First-principles data

- AgCuSc2S4 (space group P3m1): HSE06, on the structure from HSEsol, of the electrons alone, at long wavelengths HSE06 refractive index 2.662, HSE06 birefringence 0.001
- KNaAl2S4 (space group I-4): r²SCAN+rVV10 atomic volume 23.2 Å³/atom
- AgYOS (space group P4/nmm): r²SCAN+D4 atomic volume 16.9 Å³/atom
- Pt2MnAl (space group P4/mmm): r2SCAN meta-GGA calculated density 13.52 g/cm3, formation energy ΔEcp relative to the most competing phases 20 meV/atom, cohesion energy 5.46 eV atom⁻¹, total DOS at the Fermi energy 0.18 per eV per atom
- K4MoO4(SO4) (space group F222): r2SCAN meta-GGA calculated smallest direct gap 4.32 eV
- SrY2ThO6 (space group P3m1): r2SCAN meta-GGA calculated density 6.59 g/cm3, formation energy ΔEcp relative to the most competing phases 145 meV/atom, cohesion energy 6.95 eV atom⁻¹
- Ca4FeO5 (space group R-3m): r²SCAN+U atomic volume 12.9 Å³/atom
- Sr2Fe2O5 (space group I4/mmm): r²SCAN+rVV10 maximum magnetic moment on an individual atom 3.41 Bohr magnetons, μ0M 0.00 T, min(E_non-FM) − EFM -290.9 meV per magnetic atom [observed: Sr2Fe2O5 (Pnma): ordered moment = 4.5 μB (for Fe, 77 K)]
- LLF (space group P4/nbm): r2SCAN meta-GGA calculated density 6.33 g/cm3, formation energy ΔEcp relative to the most competing phases 20 meV/atom, cohesion energy 5.56 eV atom⁻¹ [observed: LiLuF4 (I41/a): density = 6.15 g/cm³]
- CsNaGa2Te4 (space group C222): HSEsol calculated electronic band gap 0.97 eV
- Cs2CuSb (space group Cmme): HSEsol net magnetization 0.00 Bohr magnetons per atom
- Zr2TiTl (space group P4/mmm): r2SCAN meta-GGA calculated electronic band gap 0.00 eV
- cesium strontium iodide (space group R-3): HSE06 hybrid DFT net magnetization 0.00 Bohr magnetons per atom
- LaNiSiH (space group I41md), element: H: GGA-PBE average H binding energy 0.19 eV atom⁻¹, (V_filled − V_empty)/V_empty for H insertion 1.5 %, energy above the convex hull of competing phases for the host emptied of all hydrogen -28 meV/atom, absolute value of the relative volume change upon uptake of its hydrogen 1.5 %, average H binding energy 0.19 eV
- Na3Mn2AuO6 (space group C2/m): r²SCAN+U+rVV10 maximum magnetic moment on an individual atom 3.28 Bohr magnetons, μ0M 0.00 T, min(E_non-FM) − EFM -28 meV per magnetic atom
- KPt2Zn2 (space group P-3m1): r2SCAN meta-GGA atomic volume 23.0 Å³/atom
- NaMnCl4 (space group P21/c): r²SCAN+U maximum magnetic moment on an individual atom 3.78 Bohr magnetons, μ0M 0.32 T, min(E_non-FM) − EFM 2.5 meV per magnetic atom
- Rb2PdI4 (space group I4/mmm): r2SCAN meta-GGA net magnetization 0.00 Bohr magnetons per atom
- YCo2 (space group I41/amd): r2SCAN meta-GGA calculated density 6.58 g/cm3, cohesion energy 4.58 eV atom⁻¹, total DOS at the Fermi energy 0.734 per eV per atom
- TlNbOBr4 (space group P4): r²SCAN with spin-orbit coupling valence-band-edge valley splitting calculated with r²SCAN 33 meV
- Mn2FeNiSb2 (space group P-4m2): r2SCAN meta-GGA calculated density 7.37 g/cm3, cohesion energy 3.66 eV atom⁻¹
- beryllium arsenide (space group P42/nmc): r²SCAN+rVV10 calculated electronic band gap 0.94 eV
- CaPdZnP2 (space group I-4m2): r2SCAN meta-GGA net magnetization 0.00 Bohr magnetons per atom
- ZnFe3O6 (space group R3): r²SCAN+U (remark: the magnetic order is undecided) maximum magnetic moment on an individual atom 3.91 Bohr magnetons, μ0M 0.12 T, min(E_non-FM) − EFM -157 meV per magnetic atom